DFT results

Task: estimate the r2SCAN+D3(BJ) result for ZrV₃S₅Te₃ (P3m1).
Answer: ΔH_f -0.90 eV atom⁻¹

Q: What does DFT-PBEsol give for Sc₃Pt (Cmcm)?
A: The cell volume per atom is 21.0 Å³/atom.